| Compound | Symmetry | Method | Remark | m_h* (harmonic average over directions) [mₑ] |
|---|---|---|---|---|
| Ba2LuAsO6 | Fm-3m | SCAN | doubtful | 1.670 |
| PtSiS | Pca21 | DFT (r2SCAN) | - | 0.406 |
| K2BaSrI6 | C2/m | DFT (LDA) | - | 1.121 |
| GaAlWO6 | P-31c | DFT (r2SCAN) | - | 1.325 |